Mg₅Al₉ (space group R-3m) was studied in DFT-r2SCAN, where its energy of formation equals 0.04 eV per atom.